Calculated properties

Sr replacing K (6-fold site) in K<sub>2</sub>NaBP<sub>2</sub> in C2/m, No. 12 (on 1 of 12 sublattice sites) was studied in DFT (r2SCAN), where its calculated widest band gap in the vicinity of the Fermi level equals 2.090 eV and its calculated energy of the lowest unoccupied state relative to the highest occupied state equals 0.000 eV.